Simulation summary

## CH₃I/Mo(111)
rev-vdW-DF2 results
remark: this method missed its lab check on binding energies
Gibbs free energy change on adsorption (harmonic) at 200 °C and 10 Pa: -0.06 eV
Gibbs free energy change on adsorption (harmonic) at 300 °C and 10 Pa: 0.16 eV
Gibbs free energy change on adsorption (harmonic) at 400 °C and 10 Pa: 0.37 eV